Compound; Symmetry; Theory; Frequency of the lowest Γ-point optical mode (negative values denote imaginary frequencies) [cm^-1]
wurtzite InN; P63mc; PBE; 84.14
orthorhombic MgZrN2; No. 46; PET-MAD-S 1.6 (machine-learned potential); -177.4